First-principles data

formula & system & method & remark & result \\
\hline
adsorbed CHOH on Al-terminated Al$_{3}$Ta(110) & - & rev-vdW-DF2 & - & net atoms-in-molecules (AIM) charge of the adsorbate -1.48 e; adsorption-induced work function change at a coverage of one adsorbate per 1.4 nm² -0.11 eV; highest harmonic wavenumber of the adsorbate 3464 cm-1 \\
unsupported 8-cation-layer (011) slab cleaved from ferroelectric o-HfO$_{2}$ (Pca21) & polar c axis, 1×2 supercell, 1 F⁻ adsorbed on the positive surface and as many O replaced by F on the negative surface per 74 Å² cell & r2SCAN+rVV10 & not checked against measurements & average cation Bader charge in cation layer 7 (counted from the positive polar surface) 2.65 e; average cation Bader charge in cation layer 8 (counted from the positive polar surface) 2.61 e \\
gas-phase dissociative electron attachment e⁻ + Ni(EtCp)2 → Ni(EtCp)⁻ + EtCp & - & B2GP-PLYP-D3(BJ)//ωB97X-D3(BJ) & not checked against measurements; a ground state's spin is unsure & minimum energy thermochemically required for the reaction at 0 K 2.40 eV \\
0.5 ML O(3-fold hollow)/Mo(110)-(2×1) & I atom (bonded to Si, and to Mo of the surface) of intact adsorbed SiH2I2, areal coverage of 0.89 per square nanometer & r2SCAN+rVV10 & at best metastable, as a reacted form is lower & r(I-Si) 2.48 Å; adsorbate–substrate bond distance d(I–Mo) 3.11 Å; height along the surface normal, measured from the adsorbate-free slab's topmost heavy atom 1.9 Å \\
the reaction CH3Cl* → CH3* + Cl* on Ni/Si-terminated NiSi(111) & - & harmonic transition-state theory on RPBE//rev-vdW-DF2 & the reactant is unbound in this method, so this means little & log10 of the rate constant of the forward reaction in s⁻¹ at 200 °C 8.9; log10 of the rate constant of the forward reaction in s⁻¹ at 300 °C 9.7; log10 of the rate constant of the forward reaction in s⁻¹ at 400 °C 10.2 \\
reaction Pt(CH3)3Cp(g) + 2 SiH3Cl(g) → PtSi(s) + CpH(g) + SiCl2(g) + 3/2 C2H4(g) + 4 H2(g) & - & rev-vdW-DF2 & this method missed its lab check, putting depositions too far uphill & ZPE-uncorrected reaction energy (electronic energies only) 0.00 eV; Gibbs reaction energy at 200 °C, all gases at 1 bar each -3.03 eV; Gibbs reaction energy at 300 °C, all gases at 1 bar each -3.57 eV; Gibbs reaction energy at 400 °C, all gases at 1 bar each -4.11 eV \\
N2 adsorbed on fluorinated wurtzite ZnO(10-10), with 11.9 F per nm² & coverage 0.75 per nm², intact & r2SCAN+rVV10 & not checked against measurements; the surface is metastable, as it has a lower form & adsorption energy, negative when adsorption is favourable -0.20 eV \\
the gas-phase abstraction Ru(cymene)(chd) + H → Ru(cyclo[C(CH(CH3)2)CHCHC(CH2)CHCH])(chd) + H2 & chd: 1,3-cyclohexadiene, cymene: p-cymene & r2SCAN-D4//ωB97X-D3(BJ) & the same calculation in ωB97M-V missed its lab check on transition metals' reaction enthalpies & enthalpy of reaction at 298 K -70.4 kJ mol⁻¹ \\
tricarbonyl(1,3-cyclohexadiene)ruthenium adsorbed on hydroxylated monoclinic ZrO2(-111), with 4.5 bridging OH per nm² & undissociated, 0.75 molecules/nm² & rev-vdW-DF2//r2SCAN+rVV10 & not checked against measurements & adsorption energy, negative when adsorption is favourable -0.63 eV \\
fcc Cu Σ13 (320)[001] symmetric tilt GB with Mn at the boundary & substituted for Cu, areal solute concentration 4.34 atoms/nm² & LDA + Landauer transport & the same calculation in r2SCAN missed its lab check on pure metals' clean boundaries; what a magnetic solute adds depends strongly on the functional; may not be converged & RA of the spin-up channel alone 0.303 fΩ m²; AR_↓ 0.899 fΩ m² \\
thermal ALD of NbSi2 on Si-terminated NbSi2(10-12) from NbH3Cp2, then SiH2Cl2 & doses: 10 Pa for 2 s then 100 Pa for 10 s, with 5 s purges & a mean-field microkinetic model on r2SCAN+rVV10//rev-vdW-DF2 (worse than guessing on published processes) & this model missed its lab check; the model has no sink for the precursor's carbon, so any that stays limits growth; some by-products' volatility is assumed; saturation is unsure, as dense layers rebuild the surface; no growth of NbSi2; that may be false, as this functional puts deposition too far uphill & net number of Nb atoms deposited per unit area per cycle at 100 °C 0.00 atoms/nm²; net number of Si atoms deposited per unit area per cycle at 100 °C 0.00 atoms/nm² \\
clean (0001) surface of ruthenium & C atom (in C2H3O; bonded to O and C, and to Ru of the surface) of reacted MeCHO (split into C2H3O (on Ru) and H (on Ru)), areal coverage of 0.99 per square nanometer & RPBE ΔSCF on r2SCAN+rVV10 geometries & not checked against measurements; other products may be lower & core-level C 1s binding-energy shift (relative to C bonded to H, O and C in gaseous MeCHO, after adding the adsorbate-free surface's work function) -3.87 eV \\